Computed values

a shorted capacitor of wurtzite Al0.75Sc0.25N (0001) between W(110) electrodes, 8 cation planes thick, ordered alloy with zigzag chains of the rarer cation, bcc W strained to fit the film, abrupt single-domain model | PBEsol with a finer k-mesh on r2SCAN+rVV10 geometries (remark: the same calculation in HSE06 missed its lab check; the electrode is strained by up to 6.7%) | electron Schottky barrier height with polarization pointing away from the interface: 1.15 eV | E$_C$ − E$_F$ at the interface that the polarisation points towards: 1.94 eV | φ$_{Bp}$ at the interface where P points from the electrode into the film: 2.53 eV | hole Schottky barrier height with polarization pointing toward the interface: 1.74 eV
SiI$_3$N(CH$_3$)$_2$ on the silicon-terminated (021) surface of C49-phase TiSi$_2$ (lattice parameters a < c < b) | rev-vdW-DF2 (remark: this method missed its lab check on binding energies; some starts fell apart, so it may be short-lived) | adsorption Gibbs free energy ΔG$_{ads}$(T, p) at T = 200 °C and p = 10 Pa, harmonic approximation: 0.56 eV | adsorption Gibbs free energy ΔG$_{ads}$(T, p) at T = 300 °C and p = 10 Pa, harmonic approximation: 0.86 eV | adsorption Gibbs free energy ΔG$_{ads}$(T, p) at T = 400 °C and p = 10 Pa, harmonic approximation: 1.15 eV
five-coordinate site of α-AlF$_3$(01$\bar{1}$2), vacancy left by removing a top Al atom (originally bonded to 5 F) and 3 F, 1.92 nm² surface cell | r2SCAN+rVV10 (remark: not checked against measurements) | change in energy once the other metal atoms can change sites: -0.37 eV
gaseous TeH(OMe), name: hydrido(methoxo)tellurium | r2SCAN-D4//ωB97X-D3(BJ) (remark: not checked against measurements) | vertical ionisation energy (VIE): 8.52 eV | ionization energy (adiabatic): 8.17 eV | EA_adiab: 0.95 eV | anion VDE: 1.71 eV
TiO$_2$ (anatase) with mixed substitutional and interstitial Mg doping (1 in place of Ti and 1 interstitial per 8 f.u.), space group P1, fully optimized lattice, most stable atomic arrangement found, axes referred to ideal anatase with a ≤ b | LDA (remark: the same calculation in r2SCAN+rVV10 missed its lab check; the cell is polar, so this may be a frozen ferroelectric's response) | a-axis soft-mode frequency: 238 cm-1 | soft-mode frequency (E ∥ b): 161 cm-1 | c-axis soft-mode frequency: 379 cm-1 | proportion of the ionic dielectric response along a arising from the soft phonon: 0.14 | fraction of the b-axis ionic permittivity due to the soft mode: 0.15 | Δε$_{soft}$/ε$_{ion}$ along c: 0.12
reactant complex of the gas-phase reaction MoO2Br2 + SiF(OH)(OSiH3)2 → MoO2(OSiF(OSiH3)2)Br + HBr, singlet; second reactant: a molecular model of a silanol beside a fluoride; surface modeled: silica | PW6B95-D3(BJ)//ωB97X-D3(BJ) (remark: not checked against measurements) | 298 K enthalpy referenced to the isolated reactants: -47.8 kJ mol⁻¹
gas-phase abstraction WH2Cp2 + NH2 → WHCp2 + NH3 | PBE0-D3(BJ)//ωB97X-D3(BJ) (remark: the same calculation in ωB97M-V missed its lab check on transition metals' reaction enthalpies; strong spin-orbit coupling is left out) | enthalpy change from reactants to products at 298 K: -138.6 kJ mol⁻¹
Ni3Si2 (Cmcm) | rev-vdW-DF2 | nearest-neighbor Ni-Ni distance: 2.498 Å | closest Ni-Si contact: 2.250 Å | nearest-neighbor Si-Si distance: 2.727 Å
unimolecular decomposition RuF(NH$_2$)⁻ → NH$_2$ + RuF⁻ in vacuum | ωB97M-V//ωB97X-D3(BJ) (remark: not checked against measurements) | reaction energy for dissociation at 0 K: 3.68 eV
hydrogenated amorphous silicon carbide (a-SiC:H, 42 at.% H, Si$_{40}$C$_{44}$H$_{60}$ cell), one Cl2 molecule, site of lowest insertion energy in one supercell, nearest atom of the unperturbed glass 2.17 Å from its center, tightest contact Cl–H 1.90 Å | rev-vdW-DF2 on r2SCAN+rVV10 geometries (remark: not checked against measurements; the glass is a bond-switching model; for the intact gas, which may also react with the glass) | incorporation energy relative to the isolated gas species (negative if bound): -0.25 eV
intermediate in the aqueous cleavage of the Si-C bond of SiF3-CH3 (a cluster model of a low-k organosilicate) by acid hydrolysis with H3O⁺, 6 further explicit waters, etchant at 1 mol/L, associative path; at this point: adduct | B3LYP-D4/C-PCM | internuclear distance of the scissile Si–C bond to the leaving group: 1.859 Å | length of the new Si-O bond: 1.685 Å | entering group–reaction centre–leaving group bond angle: 124 °
perovskite SrHfO3 with 1 Sr vacancy and 1 O vacancy in 8 formula units, lowest arrangement found, stress-free, space group Pm, pseudocubic axes a ≤ b ≤ c, single domain at 0 K and fixed strain | PBEsol (remark: the same calculation in r2SCAN+rVV10 missed its lab check) | mean zero-frequency dielectric permittivity ε(0): 26.1 | ε$_a$(0): 26.4 | static dielectric constant along b: 25.3 | static dielectric constant along c: 26.7
a-In-Zn-O (cation ratio In:Zn = 1:3), O atom (bonded to 1 In and 3 Zn; 2.65 Å from the defect) at an O vacancy (charge 0; the missing O was bonded to 2 In and 2 Zn; nearest metals In at 1.4 Å, Zn at 2.1 Å, In at 2.7 Å, Zn at 3.2 Å and Zn at 3.3 Å) | HSE06 on r2SCAN geometries (remark: such values missed their lab check; a learned potential made the glass; includes a lasting rearrangement of the glass) | ¹⁷O quadrupolar coupling constant C_Q: 1.44 MHz
the gas-phase reaction Ti(NEtMe)(OMe)3 → Ti(NHMe)(OMe)3 + C2H4 | transition-state theory on CCSD(T)//PBE0-D3(BJ) (remark: not checked against measurements) | log10 of the first-order rate coefficient at the high-pressure limit, in s⁻¹, at 200 °C: -17.5 | log10 of the first-order rate coefficient at the high-pressure limit, in s⁻¹, at 300 °C: -12.1 | log10 of the first-order rate coefficient at the high-pressure limit, in s⁻¹, at 400 °C: -8.3
the reaction SiHI2* → SiHI* + I* on Si-terminated TaSi2(10-12) | harmonic transition-state theory on r2SCAN+rVV10//rev-vdW-DF2 (remark: the same calculation in rev-vdW-DF2 missed its lab check on barriers; the surface itself rearranges; no saddle, as the path falls straight to the products) | log₁₀(k_−1/s⁻¹), reverse step, per site with θ = 1 for each reacting adsorbate, T = 300 °C: 3.8
GaN(0001), with three F for every four top Ga atoms, surface N atom (bonded to 4 Ga; 2.6 Å below the surface's top heavy atom; one of 5 alike) | r2SCAN ΔSCF on r2SCAN+rVV10 geometries (remark: its lab check passed, but had no case like this; the slab has an unscreened polarization field; the slab's own field lowers the top's lines by roughly 0.2 eV against the substrate's) | XPS chemical shift of N 1s from the substrate component: -0.34 eV | N 1s CLS in the initial-state approximation, relative to the substrate peak: -0.54 eV